amorphous SiO2 with 4.1×10¹⁴ OH/cm², B2H6 adsorbed, 1.45 nm² supercell, gas pressure 10 Pa by transition-state theory on HSE06-D3(BJ)//r²SCAN+rVV10 (remark: not checked against measurements; one patch of a glass that a learned potential made; the slab has a lower form) -> log10 of the equilibrium fractional coverage by the intact molecule, ignoring reactions (250 °C) -6.7
β-Si3N4(0001) with mixed OH/NH termination (6.0 and 6.0 groups per nm², respectively), tricarbonyl(1,3-cyclohexadiene)ruthenium adsorbed, 1.50 nm² supercell, gas pressure 10 Pa by transition-state theory on optB88-vdW//r²SCAN+rVV10 (remark: not checked against measurements; the slab has a lower form) -> log10 of the equilibrium fractional coverage by the intact molecule, ignoring reactions (250 °C) -7.5